{"formula": "MnGeTe3", "sg": "R-3", "case": "spins ferromagnetic", "xc": "N12", "magnetization M [μB/atom]": 0.63}
{"formula": "CrAsS2", "sg": "C2/m", "xc": "r²SCAN+rVV10", "DOS near EF (about ±0.4 eV) [states/eV per atom]": 0.234, "maximum spin magnetic moment on a single atom [Bohr magnetons]": 2.787}